Simulation summary

crystal  space group  case  functional  remark  result
non-crystalline In–Ga–Zn oxide with [In]:[Ga]:[Zn] = 2:1:3  -  O atom (bonded to 2 In and 2 Zn; 3.08 Å from the defect) at an O vacancy holding one H (charge -1; as H on metal; the missing O was bonded to 2 In and 1 Ga; nearest metals In at 1.9 Å, Ga at 1.9 Å, In at 2.4 Å, Zn at 2.6 Å and Zn at 3.3 Å)  DFT (r2SCAN)  not checked against measurements; a learned potential made the glass; it may ionize in a larger cell; metals trap two of the electrons, and in HSE06 such forms are almost never as stable as charge +1; without the cell's charged background, about 0.2 eV higher per unit of positive charge; with the core hole its sign may differ  initial-state contribution to the O 1s binding energy shift from the average over O atoms in the defect-free film -0.16 eV; initial-state ΔBE(O 1s) vs. the same atom without the defect -0.01 eV
bare GaN(10$\bar{1}$0) surface  -  surface N atom (bonded to 3 Ga, and to Al of the adsorbate; 0.1 Å above the adsorbate-free surface's top heavy atom) beside reacted AlMe2(OiPr) (split into C4H10AlO (on Ga and N) and CH3 (on Ga)), coverage 1.01 per nm²  r²SCAN ΔSCF on r²SCAN+rVV10 geometries  its lab check passed, but had no case like this; other products may be lower  N 1s BE (vs. E$_{vac}$ of the adsorbate-free surface, one-point calibration to experiment) 401.97 eV; E$_{B}$(N 1s) − E$_{B}$(substrate N 1s) 0.18 eV; ΔBE_initial(N 1s) vs. substrate peak 0.21 eV; final-state (screening) contribution to the N 1s binding energy shift from the substrate line -0.03 eV
monoclinic HfO$_{2}$  P2$_{1}$/c, #14  In–S defect pair (InHf–SO), charge 0, spin 1/2, on the O site with 3 Hf at a mean 2.08 Å, about C1 symmetry, nucleus: Hf with 6 O at 2.07 to 2.19 Å and 1 S at 2.46 Å, 2.46 Å from the atom with the most spin  DD-PBE0 on HSE06 geometries  this charge is never the stable one  atomic spin population (Voronoi partitioning) 0.000 electrons
the gas-phase insertion SiH2Cl2 + GeH2 → GeH2ClSiH2Cl  -  -  transition-state theory with Eckart tunneling on ωB97M-V//ωB97X-D3(BJ)  this method missed its lab check on rates; may be far slower at low pressure  log10 k$_{HPL}$ at 100 °C (k in cm³/molecule/s) -15.6; log10 k$_{HPL}$ at 200 °C (k in cm³/molecule/s) -15.2; log10 k$_{HPL}$ at 300 °C (k in cm³/molecule/s) -14.9; log10 k$_{HPL}$ at 400 °C (k in cm³/molecule/s) -14.6
Rh(CH$_{2}$CHCH$_{2}$)(CO)$_{2}$(g) + 3 O$_{2}$(g) -> Rh(s) + 3 CO$_{2}$(g) + 2 CO(g) + 5/2 H$_{2}$(g)  -  -  rev-vdW-DF2  this method missed its lab check, putting depositions too far uphill  electronic energy of reaction -10.77 eV; reaction free energy at 200 °C with each gas at 1 bar -13.12 eV; reaction free energy at 300 °C with each gas at 1 bar -13.52 eV; reaction free energy at 400 °C with each gas at 1 bar -13.92 eV
bare RuAl(110) surface  -  etch step CH3F(g) → CH (on 2 Al and 2 Ru) + F (on 1 Al) + 2 H (each on 1 Al and 2 Ru) (CH3F breaking its C-F bond), 1.00 nm² cell  RPBE//r²SCAN+rVV10  not checked against measurements; its electronic state is in doubt; r2SCAN+rVV10's magnetism here may be an artefact  adsorption energy E$_{ads}$ prior to reaction, with negative values for exothermic adsorption 0.13 eV; reaction energy with the separated reactants as the zero of energy -1.64 eV
a-GaZnO (Ga:Zn = 1:5)  -  Zn atom (bonded to 3 O and 1 H; to 4 O without the defect; 1.85 Å from the defect) at an O vacancy holding one H (charge +1; as H on metal; the missing O was bonded to 4 Zn; nearest metals Zn at 1.6 Å, Zn at 2.0 Å, Zn at 2.1 Å, Zn at 2.9 Å and Zn at 3.5 Å)  DFT (r2SCAN)  not checked against measurements; a learned potential made the glass; without the cell's charged background, about 0.2 eV higher per unit of positive charge; with the core hole its sign may differ  initial-state contribution to the Zn 1s binding energy shift from the average over Zn atoms in the defect-free film 0.58 eV; initial-state ΔBE(Zn 1s) vs. the same atom without the defect 0.82 eV
amorphous Ga$_{2}$O$_{3}$  -  O atom (neighbours Ga at 1.88 Å (which has 4 O), Ga at 1.91 Å (4 O), Ga at 2.20 Å (5 O), Ga at 2.20 Å (6 O); 3.96 Å from the defect) at an O vacancy holding one H (charge +1; as H on metal; the missing O was bonded to 3 Ga; nearest metals Ga at 1.8 Å, Ga at 2.1 Å, Ga at 2.4 Å, Ga at 3.2 Å and Ga at 3.5 Å)  LAK ΔSCF on r²SCAN geometries  not checked against measurements; a learned potential made the glass; without the cell's charged background, about 0.2 eV higher per unit of positive charge  ΔBE(O 1s) relative to the O mean in the defect-free film 0.40 eV
hydroxylated wurtzite ZnO(0001) (5.6 bridging OH/nm²)  -  surface O atom (bonded to H and 2 Zn; donating an H bond to O; 0.1 Å above the adsorbate-free surface's top heavy atom) beside intact adsorbed H2O, coverage 0.92 per nm²  HSE06 ΔSCF on r²SCAN+rVV10 geometries  the slab has an unscreened polarization field; the slab's own field lowers the top's lines by roughly 0.2 eV against the substrate's; a bond of the surface opens  O 1s BE (vs. E$_{vac}$ of the adsorbate-free surface, one-point calibration to experiment) 533.73 eV; E$_{B}$(O 1s) − E$_{B}$(substrate O 1s) 0.61 eV
a single Mn adatom at a B step (with a triangular microfacet) of Mg(0001)  -  -  r²SCAN+rVV10  -  closest Mg contact distance at the base of the step 2.82 angstrom; magnitude of the Hirshfeld-partitioned spin moment at the step foot 4.82 Bohr magnetons
OH-terminated m-ZrO$_{2}$($\bar{1}$11) (4.5 bridging OH nm⁻²)  -  Br atom (in Br3Zr; bonded to Zr, and to Zr of the surface; accepting an H bond from O) of the adsorbed product of the step O-H* + ZrBr4 → O-ZrBr3* + HBr, coverage 0.75 per nm²  r²SCAN on r²SCAN+rVV10 geometries  the product may have lower forms  net Bader charge of the bromine atom in the ground state -0.64 e; Bader charge on Br in the core-hole state, including the charge of the hole 0.06 e; extra electrons in the adsorbate's Bader volumes with the core hole relative to the ground state (overestimate of charge transfer) 0.24
aqueous cleavage of the Sn-O bond of Sn(CH3)2(OH)-OSn(OH)2CH3 (a cluster model of a tin-oxo resist) by water  -  3 further explicit waters, in pure water, hydrolysis  LC-ωPBE-D3(BJ)/SMD//B3LYP-D4  this method missed its lab check; includes the metal's uptake of water; the metal may hold too few waters; forms with a further bridge, which can be much lower, were left out  ΔG(separated reactants → reactant complex) at 25 °C 0.1 kJ mol⁻¹; Gibbs free energy change from the separated reactants to the product complex at 25 °C 6.1 kJ mol⁻¹